Task: estimate the PBEsol result for Sn substituting for In in a sheet of InS (1 in 18) (remark: doubtful).
Answer: work function 4.50 eV